Calculated properties

Within PBE0-D3(BJ)/SMD//B3LYP-D4 with no outer waters, the aqueous conversion of [Ti(C10H14N2O8)(H2O)2]²⁺ (dodecahedral, singlet, ligand bound by 2 amine N and 4 carboxyl O, protonated at carboxyl O ×2) to [TiO(C10H16N2O8)]²⁺ (capped trigonal prismatic, singlet, ligand bound by 2 amine N and 4 carboxyl O, protonated at carboxyl O ×4) (balanced by liquid water; ligand, in any protonation state: ethylenediaminetetraacetate) (remark: not checked against measurements) is found to have a standard Gibbs free energy change at 25 °C of 10.0 kJ mol⁻¹.
Within ωB97M-V/SMD//B3LYP-D4 with no outer waters, the aqueous conversion of [Fe(C3H4N2)2(OH)(H2O)3]²⁺ (octahedral, sextet, ligand bound by 2 ring N, protonated at ring N ×2) to [Fe(C3H4N2)2(OH)(H2O)2]²⁺ (trigonal bipyramidal, sextet, ligand bound by 2 ring N, protonated at ring N ×2) (balanced by liquid water; ligand, in any protonation state: pyrazole) (remark: not checked against measurements) is found to have a standard Gibbs free energy change at 25 °C of 25.1 kJ mol⁻¹.
Within PBE0-D3(BJ)/SMD//B3LYP-D4 with no outer waters, the aqueous conversion of [Cd(C4H4O6)(OH)(H2O)2]⁻ (distorted octahedral, singlet, ligand bound by 2 alcohol OH and 1 carboxyl O, protonated at coordinated alcohol O ×2) to [Cd(C4H3O6)(H2O)4]⁻ (trigonal prismatic, singlet, ligand bound by 1 alcohol O and 1 carboxyl O, protonated at alcohol O) (balanced by liquid water; ligand, in any protonation state: L-tartrate) (remark: not checked against measurements) is found to have a standard Gibbs free energy change at 25 °C of 7.1 kJ mol⁻¹.
Within PBE0-D3(BJ)/SMD//B3LYP-D4 with no outer waters, the aqueous conversion of [Ce(H2NSO3)(H2O)8]²⁺ (tricapped trigonal prismatic, doublet, ligand bound by 1 sulfuryl O) to [Ce(H2NSO3)(H2O)7]²⁺ (tricapped trigonal prismatic, doublet, ligand bound by 1 amide N and 1 sulfuryl O) (balanced by liquid water; ligand, in any protonation state: sulfamate) (remark: not checked against measurements) is found to have a standard Gibbs free energy change at 25 °C of 7.1 kJ mol⁻¹.
the aqueous conversion of [MoO3(C6H5O)(OH)]²⁻ (distorted trigonal bipyramidal, singlet, ligand bound by 1 phenolic O) to [MoO3(C6H5O)(OH)]²⁻ (trigonal bipyramidal, singlet, ligand bound by 1 phenolic O) (ligand, in any protonation state: phenolate) was studied in PBE0-D3(BJ)/SMD//B3LYP-D4 with no outer waters (remark: not checked against measurements), where its standard Gibbs free energy change at 25 °C equals 15.4 kJ mol⁻¹.
Within ωB97M-V/SMD//B3LYP-D4 with no outer waters, the aqueous conversion of [Bi(C2H7O7P2)(H2O)7]²⁺ (dodecahedral, singlet, ligand bound by 1 phosphoryl O, protonated at alcohol O and phosphoryl O ×3) to [Bi(C2H7O7P2)(H2O)5]²⁺ (capped trigonal prismatic, singlet, ligand bound by 2 phosphoryl O, protonated at alcohol O and phosphoryl O ×3) (balanced by liquid water; ligand, in any protonation state: 1-hydroxyethane-1,1-diphosphonate) (remark: not checked against measurements) is found to have a standard Gibbs free energy change at 25 °C of -5.9 kJ mol⁻¹.
Within r2SCAN-D4/SMD//B3LYP-D4 with no outer waters, the aqueous conversion of [Y(C5H7O2)(OH)(H2O)5]⁺ (square antiprismatic, singlet, ligand bound by 2 carbonyl O) to [Y(C5H7O2)(OH)(H2O)4]⁺ (pentagonal bipyramidal, singlet, ligand bound by 2 carbonyl O) (balanced by liquid water; ligand, in any protonation state: acetylacetonate) (remark: not checked against measurements) is found to have a standard Gibbs free energy change at 25 °C of -2.0 kJ mol⁻¹.
Within PBE0-D3(BJ)/SMD//B3LYP-D4 with no outer waters, the aqueous conversion of [Ce(C3H2O4)2(OH)(H2O)2]²⁻ (distorted pentagonal bipyramidal, doublet, ligand bound by 4 carboxyl O) to [Ce(C3H2O4)2(OH)(H2O)3]²⁻ (dodecahedral, doublet, ligand bound by 4 carboxyl O) (balanced by liquid water; ligand, in any protonation state: malonate) (remark: not checked against measurements) is found to have a standard Gibbs free energy change at 25 °C of 10.3 kJ mol⁻¹.
Within ωB97M-V/SMD//B3LYP-D4 with no outer waters, the aqueous conversion of [Mo(C6H4O2)(OH)2(H2O)2] (distorted octahedral, triplet, ligand bound by 2 phenolic O) to [MoO(C6H4O2)(H2O)3] (octahedral, singlet, ligand bound by 2 phenolic O) (balanced by liquid water; ligand, in any protonation state: catecholate) (remark: not checked against measurements) is found to have a standard Gibbs free energy change at 25 °C of 10.6 kJ mol⁻¹.
Within PBE0-D3(BJ)/SMD//B3LYP-D4 with no outer waters, the aqueous conversion of [Ba(C2HO4)(H2O)7]⁺ (tricapped trigonal prismatic, singlet, ligand bound by 2 carboxyl O, protonated at carboxyl O) to [Ba(C2HO4)(H2O)6]⁺ (dodecahedral, singlet, ligand bound by 2 carboxyl O, protonated at carboxyl O) (balanced by liquid water; ligand, in any protonation state: oxalate) (remark: not checked against measurements) is found to have a standard Gibbs free energy change at 25 °C of 0.4 kJ mol⁻¹.
the aqueous conversion of [Ti(C4H3O5)(OH)3]²⁻ (octahedral, singlet, ligand bound by 1 alcohol O and 2 carboxyl O) to [Ti(C4H3O5)(OH)3(H2O)]²⁻ (octahedral, singlet, ligand bound by 1 alcohol O and 1 carboxyl O) (balanced by liquid water; ligand, in any protonation state: L-malate) was studied in ωB97M-V/SMD//B3LYP-D4 with 12 explicit outer waters and a learned potential's vibrations (remark: not checked against measurements; unsure by about 10 kJ/mol), where its standard Gibbs free energy change at 25 °C equals 1.0 kJ mol⁻¹.
the aqueous conversion of [Fe(C7H5O2)(H2O)5]²⁺ (octahedral, sextet, ligand bound by 1 carboxyl O) to [Fe(C7H6O2)(OH)(H2O)4]²⁺ (octahedral, sextet, ligand bound by 1 carboxyl O, protonated at carboxyl O) (balanced by liquid water; ligand, in any protonation state: benzoate) was studied in ωB97M-V/SMD//B3LYP-D4 with no outer waters (remark: not checked against measurements), where its standard Gibbs free energy change at 25 °C equals 1.6 kJ mol⁻¹.